First-principles data

KCu₄S₃ (No. 123)
functional: DFT (r2SCAN)
E_f: -0.5 eV per atom

Ag₃PSe₄ (No. 31)
functional: hybrid DFT (HSE06)
E_f: -0.2 eV per atom

Fe₃RuS₈ (No. 148)
functional: r2SCAN+rVV10
E_f: -0.6 eV per atom

MgPdSn (R-3m)
functional: DFT (r2SCAN)
E_f: -0.5 eV per atom